Simulation summary

According to r2SCAN on r2SCAN+rVV10 geometries, a free-standing (111) film of 8 cation layers cut from polar orthorhombic (Pca21) HfO2 (polar axis c, bare) (remark: not checked against measurements) has an energy of the crystal that it was cut from relative to the bulk monoclinic (P21/c) phase of 61.7 meV per cation and a vacuum level at the polarization's positive face minus that at its negative face of -3.68 eV.